DFT results

According to PET-MAD-S 1.6 (machine-learned potential), NiZr (No. 166) (pressure: 7.5 GPa) has a H − H(P4/nmm) of 171.1 meV/atom.